Computed values

LDA predicts that Pt2SeSTe2 (P3m1) (SL with (m, n) = (2, 2)) has an average DOS within approximately ±0.4 eV of the Fermi level of 0.308 states/eV per atom. PBEsol predicts that Ta2TiCN2 (Pm) has an average DOS within approximately ±0.4 eV of the Fermi level of 0.394 states/eV per atom. LAK gives Li2Ag4SnGe (P4/mmm) (SL with (m, n) = (1, 1)) an average DOS within approximately ±0.4 eV of the Fermi level of 0.221 states/eV per atom. PBEsol gives CrMoNi6 (P21/m) (SL with (m, n) = (2, 2)) (remark: not the ground state) an average DOS within approximately ±0.4 eV of the Fermi level of 1.108 states/eV per atom, a near-EF spin polarization of 19.33 % and a largest atomic spin magnetic moment of 1.192 μ_B. r2SCAN predicts that AgAuTl2O4 (P-6m2) (remark: doubtful) has an average DOS within approximately ±0.4 eV of the Fermi level of 0.132 states/eV per atom. LDA predicts that Hf3ZrC2N2 (Pm) has an average DOS within approximately ±0.4 eV of the Fermi level of 0.238 states/eV per atom. LDA predicts that Ti4AlInN2 (P-6m2) (1 + 1 superlattice) has an average DOS within approximately ±0.4 eV of the Fermi level of 0.482 states/eV per atom. r2SCAN gives Nb2Mo2W2IrPt (P1) (SL with (m, n) = (2, 2)) an average DOS within approximately ±0.4 eV of the Fermi level of 0.965 states/eV per atom. rSCAN gives TaNbSi2C4 (P3m1) (SL with (m, n) = (2, 2)) an average DOS within approximately ±0.4 eV of the Fermi level of 0.342 states/eV per atom. PBE gives MnNi3Al4 (P4/mmm) an average DOS within approximately ±0.4 eV of the Fermi level of 0.463 states/eV per atom, a near-EF spin polarization of -13.00 % and a largest atomic spin magnetic moment of 2.000 μ_B. PBE predicts that BaCaZrNbO6 (Amm2) (2 + 2 superlattice) has an average DOS within approximately ±0.4 eV of the Fermi level of 0.147 states/eV per atom. PBE gives HfTiTa2N4 (Pmm2) (2 + 2 superlattice) an average DOS within approximately ±0.4 eV of the Fermi level of 0.390 states/eV per atom.